reaction in water in which peracetic acid oxidizes the Si–Si bond of Si(OH)F2–SiH3 (a molecular model of silicon), 3 further explicit waters, etchant at 1 mol/L, multistep oxidation by PBE0-D3(BJ)/SMD//B3LYP-D4 (remark: this method missed its lab check) => Δ‡G at 25 °C (greatest increase from the reactants or any preceding local minimum) 44.0 kJ/mol, log₁₀(k_TST/s⁻¹) per bond (25 °C, [etchant] = 1 M) 5.1